polar orthorhombic HfO2 doped with 3.12% Ca (cation-site basis) with both compensating (1.56%) and uncompensated (3.12%) vacancies on the O sites, fully relaxed, one Hf31CaO61 special quasirandom structure (SQS), single-domain, x_1 along the long axis and x_3 along P, with P referenced to fluorite / r2SCAN+rVV10 (remark: not checked against measurements) / stiffness tensor element c44 90 GPa / stiffness tensor element c55 87 GPa / stiffness tensor element c66 124 GPa
Ir(111) with fcc-site O at one-quarter-monolayer coverage in a (2×2) arrangement, band of the O-H stretch of weakly hydrogen-bonded OH bonded to two Ir (one mode per cell) at the reacting site after the step RuCp2 → C10H9Ru* + H* (RuCp2 dissociates at a C-H bond of a ring), 1.0 nm² per periodic cell / rev-vdW-DF2 (remark: such values missed their lab check in r2SCAN+rVV10; the product may have lower forms) / wave number (harmonic) 3058 cm-1
NH2/H-terminated GaN(10-10) (one NH2 on each top-layer Ga, one H on each top-layer N), O atom (in C2H3O2, which has no bond to the surface; bonded to C; accepting 2 H bonds from N; one of 2 alike) of reacted acetic acid (split into C2H3O2 (with no bond to the surface) and H (on N)), coverage 1.01 × 10¹⁴ cm⁻² / r2SCAN+rVV10 (remark: other products may be lower) / bond distance R(O–C) 1.25 Å / minimum H-to-acceptor distance in H-bonds accepted from nitrogen donors 2.05 Å / height above the topmost non-hydrogen atom of the adsorbate-free surface 0.8 Å
gas-phase reaction RhCp(CO)(NCMe) → RhCp(NCMe) + CO, NCMe: acetonitrile / a collision-limit estimate on CCSD(T)//PBE0-D3(BJ) (remark: not checked against measurements) / log₁₀ of the upper-bound high-pressure-limit rate coefficient in s⁻¹ at 300 °C -1.0 / log₁₀ of the upper-bound high-pressure-limit rate coefficient in s⁻¹ at 400 °C 1.9
2H-CdSe (P6₃mc) with In substituting for 2.78% of the Cd, 4.9×10²⁰ cm⁻³, periodic dopant array, charge state q = 0, cell fixed to the undoped r2SCAN+rVV10 lattice, no SOC / HSE06 on r2SCAN geometries (remark: not checked against measurements) / shift of the valence band maximum on doping, referenced to the host atomic cores -0.031 eV / Bloch character retained by the valence band edge 97 % / In character of the VBM 0.2 % / CBM shift upon doping, with host-core alignment -0.138 eV / Bloch spectral weight of the CB edge 97 % / In share of the CB edge 5.0 %
ordered Hf0.5Zr0.5O2 (P2_1), Cr interstitial defect, ordered phase of the alloy / r2SCAN with HSE06 band edges (remark: a lower state may be missing; less sure for a partly filled d or f shell; an unsure finite-size correction; the host's gap may be too narrow) / (4+/5+) CTL above the VBM 0.73 eV / (4+/5+) CTL below the CBM 4.98 eV / (3+/4+) CTL above the VBM 1.10 eV / (3+/4+) CTL below the CBM 4.61 eV
isolated Mn adatom at the B-type step (triangular microfacet) on Au(111) / transition-state theory on r2SCAN+rVV10 (remark: this method missed its lab check on barriers; the adatom is metastable, as it's lower once it enters or rearranges the surface) / Γ_edge per path for hops along the step foot at 25 °C 9.1e+07 s⁻¹ / Γ_edge per path for hops along the step foot at 100 °C 6.9e+08 s⁻¹ / Γ_edge per path for hops along the step foot at 250 °C 6.9e+09 s⁻¹ / Γ_edge per path for hops along the step foot at 400 °C 2.5e+10 s⁻¹
near-interface Si dangling bond (three N neighbours) with an extra Br, SiO2 on Si3N4, 6.8 Å deep in a-Si3N4, measured from interface 1 / HSE (remark: one site in one model; shallow levels aren't counted; a lower structure may be missing; the passivant doesn't stay bonded at the defect; the defect moves or rebonds away from this site; a nearby site is lower; a lower state of another sort isn't counted; its rebonding leaves an atom further out short of a bond) / equilibrium charge state for EF = E_VBM of a-Si3N4 2 e / equilibrium charge state at EF = EC in a-Si3N4 0.00 e
β-Ga2O3, Be substituting for Ga adjacent to S substituting for O, 0 charge state, total spin 1/2, 4-fold coordinated Ga site (mean Ga–O distance 1.84 Å) and 3-fold coordinated O site (mean O–Ga distance 1.91 Å), approximate point group Cs / DD-PBE0 on HSE06 geometries (remark: this charge is never the stable one) / sum of Be atomic spin populations 0.01 electrons / sum of Ga atomic spin populations 0.00 electrons / sum of O atomic spin populations 0.25 electrons / sum of S atomic spin populations 0.74 electrons
gaseous AlCl(PH3), name: chloro(phosphine)aluminium / binary-encounter-Bethe (BEB) theory on G0W0 levels//ωB97X-D3(BJ) (remark: this method missed its lab check) / peak electron-impact TICS 12.7 Å²
β-Si3N4 (0001) with surface densities of 6.0 nm⁻² for NH2 and 6.0 nm⁻² for NH, surface N atom (bonded to 2 H and 2 Si; donating 2 H bonds to N; 1.4 Å below the adsorbate-free surface's top heavy atom) beside the adsorbed product of the step N-H* + TaCl5 → N-TaCl4* + HCl, coverage 0.67 × 10¹⁴ cm⁻² / r2SCAN+rVV10 (remark: the product may have lower forms) / min. N-H bond distance 1.04 Å / d_max(N–H) 1.05 Å / min. N-Si bond distance 1.81 Å / d_max(N–Si) 1.83 Å / shortest H···N distance as hydrogen-bond donor 1.85 Å
Mo(110) (clean surface), C atom (bonded to 3 H and C; one of 6 alike) of intact adsorbed 2,2,6,6-tetramethyl-3,5-heptanedione (enol), coverage 0.65 × 10¹⁴ cm⁻² / RPBE ΔSCF on r2SCAN+rVV10 geometries (remark: not checked against measurements) / core-level C 1s binding-energy shift (relative to C bonded to 3 H and C in gaseous Hthd, a mean over 6 such atoms, after adding the adsorbate-free surface's work function) -0.96 eV